According to HSE06 ΔSCF on r2SCAN geometries, an In atom (with a share of the trapped electrons; neighbours O at 2.11, 2.17, 2.21 and 2.54 Å; nearest metal Zn at 2.73 Å; 1.75 Å from the defect) at an O vacancy with one H 3.2 Å away (charge -1; as H on metal; the missing O was bonded to 3 In and 1 Ga; the metals nearest to the vacant site are Zn at 1.4 Å, In at 1.8 Å, In at 2.3 Å, Ga at 3.0 Å and Ga at 3.5 Å) in low-density a-InGaZnO4 model with ρ = 5.53 g·cm⁻³ (remark: not checked against measurements; a learned potential made the glass; metals trap two of the electrons, and in HSE06 such forms are almost never as stable as charge +1; includes a lasting rearrangement of the glass; without the cell's charged background, about 0.2 eV higher per unit of positive charge) has an E_B(In 3d) − ⟨E_B(In 3d, defect-free film)⟩ of -0.23 eV.

According to HSE06 ΔSCF on r2SCAN geometries, an In atom (neighbours O at 2.10, 2.10, 2.21, 2.27 and 2.50 Å; H at 1.84 Å; nearest metal Ga at 3.10 Å; 1.84 Å from the defect) at interstitial H (charge -1; as H on metal; nearest metals In at 1.8 Å, In at 2.3 Å, Ga at 2.4 Å, Ga at 2.6 Å and Ga at 2.9 Å) in amorphous ternary oxide containing indium and gallium in a mole ratio of 3 to 1 (remark: not checked against measurements; a learned potential made the glass; it may ionize in a larger cell; usually not the lowest form at this charge; without the cell's charged background, about 0.2 eV higher per unit of positive charge) has an E_B(In 3d) − ⟨E_B(In 3d, defect-free film)⟩ of -0.68 eV.

According to HSE06 ΔSCF on r2SCAN geometries, an In atom (with a share of the trapped electrons; neighbours O at 2.09, 2.14, 2.22 and 2.40 Å; nearest metal In at 2.76 Å; 2.55 Å from the defect) at interstitial H (charge -1; as a hydroxyl; nearest metals Ga at 2.5 Å, In at 2.5 Å, In at 2.9 Å, In at 2.9 Å and Ga at 2.9 Å) in amorphous ternary oxide containing indium and gallium in a mole ratio of 2 to 1 (remark: not checked against measurements; a learned potential made the glass; metals trap two of the electrons, and in HSE06 such forms are almost never as stable as charge +1; includes a lasting rearrangement of the glass; without the cell's charged background, about 0.2 eV higher per unit of positive charge) has an E_B(In 3d) − ⟨E_B(In 3d, defect-free film)⟩ of -0.11 eV.

According to HSE06 ΔSCF on r2SCAN geometries, an In atom (with a share of the trapped electrons; neighbours O at 2.15, 2.20, 2.21 and 2.29 Å; nearest metal In at 2.78 Å; 3.07 Å from the defect) at interstitial H (charge -1; as a hydroxyl; nearest metals In at 2.5 Å, In at 2.6 Å, In at 2.7 Å, In at 2.9 Å and In at 3.0 Å) in non-crystalline In2O3 (remark: not checked against measurements; a learned potential made the glass; it may ionize in a larger cell; metals trap two of the electrons, and in HSE06 such forms are almost never as stable as charge +1; without the cell's charged background, about 0.2 eV higher per unit of positive charge) has an E_B(In 3d) − ⟨E_B(In 3d, defect-free film)⟩ of -0.31 eV.